{"formula": "As(O)H⁺ (rearranged) + O + 2e⁻ channel in the electron ionization of gas-phase AsO2H", "xc": "B2GP-PLYP-D3(BJ)//ωB97X-D3(BJ)", "remark": "not checked against measurements", "thermochemical onset at 0 K [eV]": 11.77}
{"formula": "gas-phase dissociative electron attachment e⁻ + Ge(CH2SiMe3)Cl3 → Ge(CH2SiMe3)Cl2⁻ + Cl", "xc": "B2GP-PLYP-D3(BJ)//ωB97X-D3(BJ)", "remark": "not checked against measurements", "thermochemical onset at 0 K [eV]": 1.10}
{"formula": "gas-phase dissociative ionization e⁻ + BMe2(NSi2H6) → BMe2 + NSi2H6⁺ (rearranged) + 2 e⁻", "xc": "B2GP-PLYP-D3(BJ)//ωB97X-D3(BJ)", "remark": "not checked against measurements", "thermochemical onset at 0 K [eV]": 11.46}
{"formula": "the gas-phase dissociative electron attachment e⁻ + CoCl2(PH3) → CoCl2⁻ + PH3", "xc": "PBE0-D3(BJ)//ωB97X-D3(BJ)", "remark": "not checked against measurements", "thermochemical onset at 0 K [eV]": -1.67}
{"formula": "electron-induced loss of a singly charged chlorine cation from gas-phase SnF2Cl leaving neutral SnF2 and 2 free electrons", "xc": "ωB97M-V//ωB97X-D3(BJ)", "remark": "not checked against measurements", "thermochemical onset at 0 K [eV]": 14.55}
{"formula": "gas-phase dissociative electron attachment e⁻ + GaMe(OSiMe3) → GaMe + OSiMe3⁻", "xc": "ωB97M-V//ωB97X-D3(BJ)", "remark": "not checked against measurements", "thermochemical onset at 0 K [eV]": 0.11}
{"formula": "gas-phase dissociative ionization e⁻ + SnH3(vinyl) → SnH2(vinyl)⁺ + H + 2 e⁻", "xc": "ωB97M-V//ωB97X-D3(BJ)", "remark": "not checked against measurements", "thermochemical onset at 0 K [eV]": 10.16}
{"formula": "the gas-phase dissociative ionization e⁻ + MoCl2(OEt) → MoCl(OEt)⁺ + Cl + 2 e⁻", "xc": "CCSD(T)//ωB97X-D3(BJ)", "remark": "not checked against measurements", "thermochemical onset at 0 K [eV]": 11.45}